Task: estimate the DFT-r2SCAN result for the (100) facet of Rb2SiBrI5 in I4mm (3.9 Å film).
Answer: calculated bandgap energy 1.35 eV

Task: estimate the HSE06@PBE result for the (110) surface of SnSiGe2 in I-42d (4.2 Å film, hydrogen-capped).
Answer: calculated bandgap energy 2.56 eV